Computed values

Ca3 Nd1 Se2 Tb1 Te3 in R3m
functional: r2SCAN meta-GGA
mass per unit volume: 5.48 g cm⁻³
ΔE vs. competing phases: 41 meV/atom
density of states at the Fermi energy: 0.23 per eV per atom

H3 Li2 Ni2 in Cmmm
functional: r2SCAN meta-GGA
mass per unit volume: 4.41 g cm⁻³
density of states at the Fermi energy: 0.136 per eV per atom

LuCuO3 in Pnma
functional: r2SCAN+U+rVV10
mass per unit volume: 9.18 g cm⁻³
ΔE vs. competing phases: 59 meV/atom

Be1 Hg1 Se2 in I$\bar{4}$2d
functional: r2SCAN+rVV10
mass per unit volume: 6.90 g cm⁻³
ΔE vs. competing phases: 31 meV/atom
atomization energy per atom: 3.06 eV atom⁻¹

AlB2-type UB$_2$
functional: r2SCAN meta-GGA
mass per unit volume: 12.90 g cm⁻³
ΔE vs. competing phases: -128 meV/atom
atomization energy per atom: 6.55 eV atom⁻¹
density of states at the Fermi energy: 0.66 per eV per atom
measured: density = 12710 kg/m³, or 12.71 g/cm³, cohesive energy = 6.22 eV per atom (derived from the formation enthalpy)

As6 K2 Si3 Sn1 in C2/c
functional: r2SCAN meta-GGA
mass per unit volume: 3.77 g cm⁻³
ΔE vs. competing phases: 34 meV/atom
atomization energy per atom: 3.33 eV atom⁻¹

Ir1 O8 V3 in Pmmm
functional: r2SCAN+U
mass per unit volume: 6.49 g cm⁻³
ΔE vs. competing phases: 34 meV/atom
density of states at the Fermi energy: 0.27 per eV per atom

Fe2 Ge1 S4 in P$\bar{4}$2m
functional: r2SCAN meta-GGA
mass per unit volume: 3.62 g cm⁻³
ΔE vs. competing phases: -7 meV/atom
atomization energy per atom: 4.07 eV atom⁻¹